- lone Ni adatom at a step of V(110) whose edge runs along a close-packed row: transition-state theory on PBEsol (remark: the same calculation in r2SCAN+rVV10 missed its lab check on barriers; the adatom is metastable, as it's lower once it enters or rearranges the surface) step-down hop rate per path at 25 °C 1.5e-08 s⁻¹, step-down hop rate per path at 100 °C 0.00017 s⁻¹, step-down hop rate per path at 250 °C 7.2 s⁻¹, step-down hop rate per path at 400 °C 2600 s⁻¹
- single Cr adatom at a triangular-microfacet step edge (B step) on the (0001) face of Hf: transition-state theory on PBEsol (remark: the same calculation in r2SCAN+rVV10 missed its lab check on barriers) step-down hop rate per path at 25 °C 1.6e-06 s⁻¹, step-down hop rate per path at 100 °C 0.0073 s⁻¹, step-down hop rate per path at 250 °C 110 s⁻¹, step-down hop rate per path at 400 °C 22000 s⁻¹